Simulation summary

HfCuSiAs [P4/nmm], (112) slab by r²SCAN → surface energy 1.41 J/m²
KAgNi2F6 [P4/mmm], (100) surface by r²SCAN+U → surface energy 0.59 J/m²
PdCu₃Au₄ [P4/mmm], (102) slab by r²SCAN → surface energy 1.31 J/m²
IrCu3 [Pnma], (010) surface by r²SCAN → surface energy 1.82 J/m²